Simulation summary

| Compound | Symmetry | Theory | Remark | Magnetic moment [Bohr magnetons per atom] |
|---|---|---|---|---|
| VReCl₆ | P3̄1m | r²SCAN+U+rVV10 | - | 0.00 |
| NaLiV2O6 | C2 | DFT (r2SCAN) | - | 0.00 |
| Sr₂MnO₃Cl | P4/nmm | r²SCAN+U | the magnetic order is undecided | 0.57 |
| Mn₇O₁₂ | P1̄ | DFT (PBE) | - | 0.00 |